When ordered As₂Te₁.₅S₁.₅ in #8 (biaxially strained by +1.2% in the (001) plane) is calculated with rev-vdW-DF2, the average electron effective mass is 0.22 m_e.

When FeCr₃V₂ in #166 is calculated with optPBE-vdW, the density of states within about 0.2 eV of the Fermi energy is 1.601 states/eV per atom.